formula, space group, theory, remark, result
MnSiON, Pca2_1, r2SCAN+U and HSE06, signs depend on the cell's orientation, piezo constant e15 -0.02 C m⁻²; piezo constant e24 0.12 C m⁻²; piezo constant e31 -0.31 C m⁻²; piezo constant e32 0.02 C m⁻²; piezo constant e33 1.54 C m⁻²
hexagonal lanthanum phosphate, -, r2SCAN, -, specific heat cv at 298 K 0.436 J/(g K)